First-principles data

crystal  space group  functional  remark  energy of formation [eV/atom]
Ga3InP2Sb2  P-4m2, #115  r2SCAN  -  -0.29
GeSi7  Cmm2, #35  LDA  doubtful: it includes the strain energy of another functional's geometry  0.12
AlCo6Ga3Sr2  P-6m2, #187  r2SCAN  -  -0.08
Co3Ga4Ge4Ni  I-42m, #121  PET-OMat-S (machine-learned potential)  not the ground state  -0.22
CaSiPAs  I212121  r2SCAN  -  -0.74
Bi2NaO6Sc  R3, #146  N12  doubtful: it includes the strain energy of another functional's geometry  -1.75
AgCa2CuLa2P4  Cm, #8  WC  doubtful: it includes the strain energy of another functional's geometry  -1.02
Te2Zr3  I4/mmm, #139  r2SCAN+D3(BJ)  -  -0.87